First-principles data

Q: What does r2SCAN+rVV10 give for tetragonal ordered Mg0.2Hg0.8Te (space group I-4m2)?
A: The single-crystal elastic constant C11 is 64.6 GPa, the single-crystal elastic constant C12 is 25.3 GPa, the single-crystal elastic constant C13 is 37.0 GPa, the single-crystal elastic constant C33 is 51.1 GPa, the single-crystal elastic constant C44 is 19.3 GPa and the single-crystal elastic constant C66 is 7.5 GPa.

Task: estimate the DFT-r2SCAN result for triclinic PtInF6 (space group P-1).
Answer: single-crystal elastic constant C44 43.1 GPa, single-crystal elastic constant C55 31.8 GPa, single-crystal elastic constant C66 24.5 GPa, single-crystal elastic constant C14 17.6 GPa, single-crystal elastic constant C15 4.6 GPa and single-crystal elastic constant C16 4.2 GPa